Calculated properties

crystal	symmetry	method	remark	largest local moment [μB]	μ_0M_s [T]	magnitude of the spin polarization at the Fermi level [%]	E(lowest non-FM order) − E(FM) [meV per magnetic atom]
Mg2Zn2RuMo5N10	P63/mmc	DFT-r2SCAN	the magnetic order is undecided	0.66	0.05	37	0.0